Calculated properties

stannite CuZn2GaSe4 (space group I-42m), Ga on Zn's site | hybrid DFT (HSE06) | ε(0/+) − E_v: 1.78 eV | donor ionization energy (0/+): 0.02 eV
CuNbO3 (space group C2/m), C on O's site, site 4i at 0.13 0 0.44 | hybrid DFT (HSE06) | ε(3+/4+) − E_v: 0.63 eV | E_c − ε(3+/4+): 1.58 eV | ε(2+/3+) − E_v: 0.83 eV | E_c − ε(2+/3+): 1.37 eV
ordered Hg0.5Zn0.5Te (space group P-4m2), aluminum replacing zinc | hybrid DFT (HSE06) | ε(0/+) − E_v: 0.97 eV | donor ionization energy (0/+): 0.00 eV
As3NSn2Zn2 (space group C2), carbon replacing nitrogen | hybrid DFT (HSE06) | acceptor ionization energy (-/0): 0.01 eV | E_c − ε(-/0): 0.27 eV
orthorhombic SrSnO3 (space group Pnma), interstitial Sn | hybrid DFT (HSE06) (remark: further charges may be stable) | ε(2+/4+) − E_v: 2.20 eV | E_c − ε(2+/4+): 1.34 eV | ε(+/2+) − E_v: 3.46 eV | E_c − ε(+/2+): 0.08 eV | ε(0/+) − E_v: 3.51 eV | donor ionization energy (0/+): 0.02 eV
ordered Ga0.5Al0.5F3 (space group R-3), fluorine self-interstitial | hybrid DFT (HSE06) | ε(0/+) − E_v: 1.12 eV | donor ionization energy (0/+): 7.80 eV | acceptor ionization energy (-/0): 4.16 eV | E_c − ε(-/0): 4.77 eV
ordered CdTe0.2S0.8 (space group I-4m2), nitrogen replacing sulfur, Wyck. 4f, x/a = 0, y/b = 0.5, z/c = 0.64 | r2SCAN+rVV10 with HSE06 band edges | acceptor ionization energy (-/0): 0.09 eV | E_c − ε(-/0): 1.29 eV
tetragonal O3PbTe, tellurium vacancy | hybrid DFT (HSE06) (remark: further charges may be stable) | ε(0/+) − E_v: 1.66 eV | donor ionization energy (0/+): 2.16 eV | ε(2-/0) − E_v: 1.76 eV | E_c − ε(2-/0): 2.06 eV | ε(4-/2-) − E_v: 2.13 eV | E_c − ε(4-/2-): 1.69 eV
AgZn3InS5 (space group P1), N on S's site, site 1a at 0.86 0.13 0.4 | r2SCAN with HSE06 band edges | ε(0/+) − E_v: 0.12 eV | donor ionization energy (0/+): 2.29 eV | acceptor ionization energy (-/0): 0.17 eV | E_c − ε(-/0): 2.24 eV
Rb6InP3S14 (space group C2/c), S vacancy, site 8f at 0.04 0.48 0.13 | hybrid DFT (HSE06) (remark: further charges may be stable; From another starting structure this defect rearranged the whole cell, so a lower form exists, its energies are upper limits, and its levels may be wrong) | ε(2-/0) − E_v: 2.65 eV | E_c − ε(2-/0): 0.41 eV
Si-I, defect pair of an interstitial hydrogen atom and palladium on a lattice site | hybrid DFT (HSE06) | ε(0/+) − E_v: 0.45 eV | donor ionization energy (0/+): 0.70 eV | acceptor ionization energy (-/0): 0.80 eV | E_c − ε(-/0): 0.34 eV
KCdSb (space group P4/nmm), O on Sb's site | hybrid DFT (HSE06) | ε(0/+) − E_v: 0.36 eV | donor ionization energy (0/+): 0.01 eV
chromatite (CaCrO4), chromium vacancy | hybrid DFT (HSE06) | ε(+/2+) − E_v: 0.28 eV | E_c − ε(+/2+): 3.41 eV | ε(0/+) − E_v: 2.60 eV | donor ionization energy (0/+): 1.09 eV
F5GaIn2 (space group C2/c), fluorine vacancy, Wyck. 8f, x/a = 0.06, y/b = 0.31, z/c = 0.16 | DD-RSH-CAM | ε(-/+) − E_v: 2.63 eV | E_c − ε(-/+): 1.02 eV
hexagonal Ga2S3, gallium vacancy, position 6a, x/a = 0.01, y/b = 0.33, z/c = 0 | r2SCAN with HSE06 band edges (remark: further charges may be stable) | ε(3-/2-) − E_v: 2.06 eV | E_c − ε(3-/2-): 0.87 eV
polar orthorhombic HfO2 (space group Pca2_1), defect pair of strontium replacing hafnium and fluorine replacing oxygen | hybrid DFT (HSE06) (remark: the host may rearrange around F_O–Sr_Hf(+2); the host may rearrange around F_O–Sr_Hf(+1)) | ε(+/2+) − E_v: 0.53 eV | E_c − ε(+/2+): 5.56 eV
O12Sc6W (space group R-3), tungsten self-interstitial | hybrid DFT (HSE06) (remark: further charges may be stable) | ε(5+/6+) − E_v: 2.30 eV | E_c − ε(5+/6+): 2.36 eV | ε(4+/5+) − E_v: 2.49 eV | E_c − ε(4+/5+): 2.17 eV | ε(3+/4+) − E_v: 2.93 eV | E_c − ε(3+/4+): 1.73 eV
α-Al2O3 (space group R-3c), defect pair of zirconium replacing aluminum and carbon replacing oxygen | PBE0 | ε(2+/3+) − E_v: 2.83 eV | ε(+/2+) − E_v: 2.87 eV | ε(0/+) − E_v: 3.33 eV | acceptor ionization energy (-/0): 4.93 eV
BeSe2Zn (space group I-42d), selenium-on-zinc antisite | hybrid DFT (HSE06) | ε(+/2+) − E_v: 0.16 eV | E_c − ε(+/2+): 3.45 eV | ε(0/+) − E_v: 0.69 eV | donor ionization energy (0/+): 2.92 eV | acceptor ionization energy (-/0): 2.10 eV | E_c − ε(-/0): 1.51 eV
CaGa2S4 (space group Fddd), calcium vacancy, Wyckoff site 8b, x = 0.12, y = 0.12, z = 0.62 | r2SCAN with HSE06 band edges (remark: further charges may be stable) | ε(0/2+) − E_v: 0.65 eV | E_c − ε(0/2+): 3.30 eV | ε(2-/0) − E_v: 1.02 eV | E_c − ε(2-/0): 2.93 eV
Ag2Al2Te3S (space group C2), interstitial H | hybrid DFT (HSE06) | ε(-/+) − E_v: 0.96 eV | E_c − ε(-/+): 1.19 eV
beta-P4Ru (space group P-1), phosphorus vacancy, Wyckoff position 2i (0.27, 0.43, 0.45) | hybrid DFT (HSE06) (remark: further charges may be stable) | ε(0/+) − E_v: 0.68 eV | donor ionization energy (0/+): 1.24 eV | acceptor ionization energy (-/0): 1.09 eV | E_c − ε(-/0): 0.84 eV | ε(2-/-) − E_v: 1.51 eV | E_c − ε(2-/-): 0.42 eV
Al2MgO4 (space group Cmcm), aluminum self-interstitial | DD-RSH-CAM | ε(+/3+) − E_v: 6.09 eV | E_c − ε(+/3+): 3.00 eV
SrTaF7 (space group P21/m), interstitial H | r2SCAN with HSE06 band edges | ε(-/+) − E_v: 5.90 eV | E_c − ε(-/+): 1.95 eV
AlSe5Sr2Tb (space group Cmc2_1), aluminum vacancy | r2SCAN+rVV10 with HSE06 band edges (remark: further charges may be stable; 4f levels left out) | ε(-/+) − E_v: 0.89 eV | E_c − ε(-/+): 1.57 eV | ε(3-/2-) − E_v: 1.88 eV | E_c − ε(3-/2-): 0.58 eV
O6SbSmSr2 (space group P2_1/c), nitrogen replacing oxygen, 4e site (0.27, 0.69, 0.04) | DD-RSH-CAM (remark: further charges may be stable; 4f levels left out) | ε(2+/3+) − E_v: 1.29 eV | E_c − ε(2+/3+): 5.88 eV | ε(+/2+) − E_v: 2.53 eV | E_c − ε(+/2+): 4.63 eV | ε(0/+) − E_v: 2.74 eV | donor ionization energy (0/+): 4.42 eV
benitoite-type BaO9Si4, silicon vacancy, 6k site at (0.45, 0.03, 0.25) | hybrid DFT (HSE06) | ε(0/2+) − E_v: 1.44 eV | E_c − ε(0/2+): 4.75 eV | acceptor ionization energy (-/0): 1.99 eV | E_c − ε(-/0): 4.19 eV | ε(2-/-) − E_v: 2.98 eV | E_c − ε(2-/-): 3.20 eV
Sr3GeO5 (space group P4/ncc), N on O's site, site 16g at 0.08 0.66 0.4 | hybrid DFT (HSE06) | ε(0/+) − E_v: 0.53 eV | donor ionization energy (0/+): 4.10 eV | acceptor ionization energy (-/0): 1.40 eV | E_c − ε(-/0): 3.23 eV
CdGaSSb (space group R3m), sulfur vacancy | hybrid DFT (HSE06) (remark: further charges may be stable) | ε(0/2+) − E_v: 0.03 eV | E_c − ε(0/2+): 0.88 eV
C2Cs2O4 (space group P2_1/c), carbon vacancy, 4e site (0.33, 0.61, 0.67) | r2SCAN with HSE06 band edges (remark: further charges may be stable) | ε(0/+) − E_v: 1.04 eV | donor ionization energy (0/+): 4.87 eV | acceptor ionization energy (-/0): 2.68 eV | E_c − ε(-/0): 3.24 eV | ε(2-/-) − E_v: 4.45 eV | E_c − ε(2-/-): 1.46 eV
AgCu2PS4 (space group Pmn2_1), vanadium replacing copper | hybrid DFT (HSE06) | ε(0/+) − E_v: 1.80 eV | donor ionization energy (0/+): 0.62 eV | ε(3-/0) − E_v: 2.13 eV | E_c − ε(3-/0): 0.29 eV
CaAl2Te4 (space group P4/nbm), interstitial Al | r2SCAN+rVV10 with HSE06 band edges (remark: further charges may be stable) | ε(+/2+) − E_v: 0.28 eV | E_c − ε(+/2+): 1.70 eV | ε(0/+) − E_v: 1.95 eV | donor ionization energy (0/+): 0.03 eV